Computed values

We ran non-spin-polarized r²SCAN+rVV10//rev-vdW-DF2 on CH<sub>2</sub>CHC* → CHCHC* + H* on the (110) surface of Al<sub>3</sub>Ti (remark: the same calculation in rev-vdW-DF2 missed its lab check; these minima needn't be the lowest) and found that its forward activation energy from the local minimum immediately preceding the transition state is 0.898 eV and its reverse barrier height measured from the first local minimum past the saddle point is 1.132 eV. We ran PBEsol on HSE06 geometries on Mg on the Zn site adjacent to interstitial F in monoclinic IGZO (InGaZnO<sub>4</sub>) (P2/m, monoclinic) (Ga and Zn ordered in rows, charge 0, spin 1/2, about C1 symmetry, nucleus: Ga with 5 O at 1.88 to 2.12 Å, 3.55 Å from the atom with the most spin) (remark: a lower, rearranged state exists) and found that its spin density integrated over the atom's Voronoi cell is 0.002 electrons. When a Cl atom (in AlCl2; bonded to Al; Cl-Al 2.08 Å) of reacted AlCl3 (split into AlCl2 (on O) and Cl (on Mo)) on p(2×1)-O/Mo(110) (0.5 ML, threefold hollow) (θ = 0.89 nm⁻²) is calculated with RPBE ΔSCF on r²SCAN+rVV10 geometries (remark: not checked against measurements; other products may be lower), the Cl 2p3/2 binding energy shift relative to Cl bonded to Al in gas-phase AlCl<sub>3</sub> (work function of the adsorbate-free surface added) is -2.22 eV. When a single Rh adatom at an A-type step on Rh(111) with Sb in every other edge site is calculated with transition-state theory on RPBE with PBEsol's prefactor (remark: the same calculation in r2SCAN+rVV10 missed its lab check on barriers; the adatom is metastable, as it's lower once it enters or rearranges the surface; the added element's arrangement is assumed), the step-down hop rate per path at 25 °C is 0.38 s⁻¹, the step-down hop rate per path at 100 °C is 140 s⁻¹, the step-down hop rate per path at 250 °C is 130000 s⁻¹ and the step-down hop rate per path at 400 °C is 5.5e+06 s⁻¹. We ran ωB97M-V//ωB97X-D3(BJ) on the homogeneous gas-phase silylation step Hf(CH<sub>3</sub>O)<sub>4</sub> + Si<sub>2</sub>H<sub>6</sub> → Hf(CH<sub>3</sub>O)<sub>3</sub>(SiH<sub>3</sub>) + SiH<sub>3</sub>OCH<sub>3</sub> and found that its Eckart tunnelling factor κ at 100 °C for the highest TS is 1, its Eckart tunnelling factor κ at 200 °C for the highest TS is 1, its Eckart tunnelling factor κ at 300 °C for the highest TS is 1 and its Eckart tunnelling factor κ at 400 °C for the highest TS is 1. When the gas-phase ion-pair formation e⁻ + Sc(SH)2 → Sc(SH)⁺ + SH⁻ + e⁻ is calculated with B2GP-PLYP-D3(BJ)//ωB97X-D3(BJ) (remark: not checked against measurements), the thermodynamic threshold (T = 0 K) is 8.02 eV. We ran vdW-DF2 on SiCl<sub>4</sub> on clean Ag(111) (coverage 0.87 per nm², reacted: split into SiCl3 (on Ag) and Cl (on Ag), 1 Si-Cl bond opened) (remark: the same calculation in r2SCAN+rVV10 missed its lab check; other products may be lower) and found that its energy of reactive adsorption from the gas phase, negative for exothermic adsorption is -0.30 eV. We ran r²SCAN-D4//ωB97X-D3(BJ) on neutral loss of O<sub>2</sub>CH on electron ionization of gaseous Ru(O<sub>2</sub>CH)<sub>2</sub> (products: Ru(O<sub>2</sub>CH)⁺ + O<sub>2</sub>CH + 2 e⁻) (remark: not checked against measurements) and found that its thermodynamic threshold (T = 0 K) is 12.15 eV. When the gas-phase dissociative electron attachment e⁻ + BCl2(OtBu) → BCl2 + OtBu⁻ is calculated with ωB97M-V//ωB97X-D3(BJ) (remark: not checked against measurements), the thermodynamic threshold (T = 0 K) is 4.11 eV. We ran PBEsol ΔSCF on r²SCAN+rVV10 geometries on a surface O atom (bonded to 3 Hf, and to Hf of the adsorbate; 1.3 Å below the adsorbate-free surface's top heavy atom) beside the adsorbed product of the step O-Hf(NEtMe)3* → O-HfH(NEtMe)2* + MeN=CHMe (earlier: Hf(NEtMe)4 binds at O-H and loses NEtMe as HNEtMe) on hydroxylated (-111) face of monoclinic-phase HfO<sub>2</sub> bearing 2.3 terminal and 2.3 bridging OH groups per square nanometer (θ = 0.76 nm⁻²) (remark: its lab check passed, but had no case like this; the product may have lower forms) and found that its O 1s XPS peak position on a binding-energy scale zeroed at the adsorbate-free surface's vacuum level and calibrated with one measured line is 535.32 eV and its O 1s CLS relative to the substrate component is -0.03 eV. When the conversion of aqueous [Al(C<sub>2</sub>H<sub>3</sub>O<sub>2</sub>)<sub>2</sub>(H<sub>2</sub>O)<sub>4</sub>]⁺ and C<sub>2</sub>H<sub>3</sub>O<sub>2</sub>⁻ into dissolved [Al(C<sub>2</sub>H<sub>3</sub>O<sub>2</sub>)<sub>3</sub>(H<sub>2</sub>O)<sub>3</sub>] plus H<sub>2</sub>O (ligand, in any protonation state: acetate) is calculated with PBE0-D3(BJ)/SMD//B3LYP-D4 with no outer waters (remark: the same calculation in ωB97M-V/SMD missed its lab check; the method's mean absolute error on like measurements is 8.8 log units), the log K for binding at 25 °C is 9.9. When a substitutional O impurity adjacent to a vacancy in cubic carbon (C) (Fd-3m, cubic) (charge -2, spin 1, about Cs symmetry, nucleus: C with 4 C at 1.54 to 1.55 Å, 5.14 Å from the atom with the most spin, mean of 2 alike) is calculated with HSE06, the isotropic ¹³C hyperfine coupling constant is 13.8 MHz, the ¹³C anisotropic hyperfine parameter b (A∥ = a + 2b) is 1.75 MHz, the spin density integrated over the atom's Voronoi cell is 0.027 electrons, the spin-up minus spin-down s occupation in the atom's PAW sphere is 0.004 electrons and the p-orbital spin population in the atom's PAW sphere is 0.017 electrons. We ran PBE0-D3(BJ)//ωB97X-D3(BJ) on dissociative electron capture by gaseous YOF to give YO⁻ and atomic fluorine (remark: not checked against measurements) and found that its thermodynamic threshold (T = 0 K) is 4.60 eV. We ran r²SCAN-D4/SMD//B3LYP-D4 on H<sub>3</sub>O⁺-promoted acid hydrolysis of the Si–N bond at the Si(NH<sub>2</sub>)<sub>2</sub>-NH unit of the silicon nitride model ring Si(NH<sub>2</sub>)<sub>2</sub>NH(SiH<sub>2</sub>NH) in water (3 extra explicit H2O, [etchant] = 1 M, associative pathway) (remark: this method missed its lab check; in ωB97M-V/SMD it lies below a neighboring minimum, so is no barrier from that side) and found that its free energy of the hydrogen-transfer transition state TS2 with respect to the isolated reactants at 25 °C is -25.4 kJ mol⁻¹ and its free energy of the third transition state (2 hydrogen transfers) relative to the isolated reactants at 25 °C is -28.0 kJ mol⁻¹. When one Ni atom on unsupported monolayer h-BN with a di-vacancy defect is calculated with HSE06+rVV10 on r²SCAN+rVV10 geometries (remark: the same calculation in r2SCAN+rVV10 missed its lab check), the E<sub>b</sub> at the lowest-energy site, relative to the free atom (positive = bound) is 7.18 eV, the penetration transition-state energy vs. free atom is -6.93 eV, the ΔE<sub>min</sub> (ref. adatom on pristine sheet) is -6.95 eV and the energy at the top of the pass-through path measured from the adatom state on the pristine monolayer is -6.70 eV. We ran r²SCAN+rVV10 on the reaction Mo(MeCp)(CO)2(NO) → Mo(MeCp)(CO)(NO)* + CO (Mo(MeCp)(CO)2(NO) = dicarbonyl(methylcyclopentadienyl)(nitrosyl)molybdenum) at a full inhibitor layer of (dimethylamino)trimethylsilane (bound by SiMe3(NMe2) + H* → SiC3H9* + C2H7N; 2.7 per nm²), less one molecule per cell, on amorphous Al<sub>2</sub>O<sub>3</sub> surface bearing 7.2 OH groups per nm² (1.11 nm² of surface per supercell) (remark: not checked against measurements; one patch of a glass that a learned potential made; the slab has a lower form) and found that its reaction energy from the separated reactants to the adsorbed products is -0.53 eV and its net reaction energy with reactants and products at infinite separation is -0.17 eV. We ran PBE0-D3(BJ) on the gas-phase reaction ZnMe(NMe2) → ZnHMe + MeN=CH2 and found that its modulus of the imaginary harmonic frequency of the transition structure is 637 cm^-1, its transition-state C-H bond length (bond being broken) is 1.629 angstrom, its transition-state Zn-N bond length (bond being broken) is 2.086 angstrom and its interatomic distance between zinc and hydrogen in the transition state, for the bond that forms is 1.680 angstrom. We ran ωB97M-V//ωB97X-D3(BJ) on the gas-phase dissociation SiH(NHtBu) → SiH + NHtBu (remark: not checked against measurements) and found that its bond dissociation energy at 0 K is 4.38 eV. We ran r2SCAN on cobalt at a Σ = 7 (111) twist boundary in an fcc copper bicrystal (one impurity atom per 1.16 nm²) (remark: only its sign was checked against measurements) and found that its Rice-Wang change in work of separation per solute atom, solute at its most stable site on either fracture surface (negative if embrittling) is 0.01 eV and its segregation-induced change in ideal work of fracture per unit area, solute at its most stable site on either fracture surface is 0.00 J m-2. We ran ωB97M-V//ωB97X-D3(BJ) on the gas-phase dissociative electron attachment e⁻ + CHClI2 → CHClI⁻ + I (remark: not checked against measurements) and found that its thermodynamic threshold (T = 0 K) is 0.16 eV. We ran PBEsol on the jump of one host Si atom into a neighboring Si vacancy in TiSi2 (Cmcm) (2.38 Å jump with fractional vector 0, 0.12, 0.5, from the 4c Si site whose nearest neighbor is Si at 2.38 Å to an equivalent one) (remark: not checked against measurements) and found that its migration energy E<sub>m</sub> is 0.27 eV. When HfO<sub>2</sub> (polar orthorhombic Pca2₁) doped with Yb on 18.8% of the cation sublattice and charge-balanced by vacancies on 4.69% of O sites (zero stress, single Hf<sub>26</sub>Yb<sub>6</sub>O<sub>61</sub> SQS, single domain, axis 1 ∥ long axis, axis 3 ∥ P (fluorite reference)) is calculated with PBEsol (remark: not checked against measurements; the polar phase is strongly distorted; a more distorted form of the stress-free polar phase is lower), the 33 component of the piezoelectric stress tensor e is 0.25 C m⁻², the 31 component of the piezoelectric stress tensor e is 1.03 C m⁻², the 32 component of the piezoelectric stress tensor e is -0.02 C m⁻², the 15 component of the piezoelectric stress tensor e is 0.39 C m⁻² and the 24 component of the piezoelectric stress tensor e is 0.86 C m⁻². We ran r2SCAN on Cl on the O site adjacent to interstitial H in monoclinic zirconia (P2<sub>1</sub>/c, monoclinic) (charge +2, at a 3-fold site of O, C1 symmetry, atom: the defect's H, with 1 O and 1 Zr as neighbours) and found that its maximum eigenvalue of the atom's 3×3 on-site Hessian block (all other atoms frozen) is 44.5 eV/Å², its intermediate principal value of the onsite force-constant tensor Φ<sub>ii</sub> (all other atoms clamped) is 2.71 eV/Å², its on-site force constant along the softest direction (all other atoms fixed) is 1.95 eV/Å² and its E<sub>ZP</sub>(H) − E<sub>ZP</sub>(D) in the harmonic approximation is 89 meV. When bis(ethylcyclopentadienyl)ruthenium adsorbed on a full inhibitor layer of trimethoxy(propyl)silane (bound by Si(nPr)(OMe)3 → SiC5H13O2* + CH2O* + ½ H2; 2.0 per nm²), less one molecule per cell, on clean (110) facet of W (1.48 nm² of surface per supercell) is calculated with optB88-vdW//r²SCAN+rVV10 (remark: not checked against measurements; the reference layer relaxed to a lower form), the energy change on adsorption of the intact molecule (negative if bound) is -1.68 eV.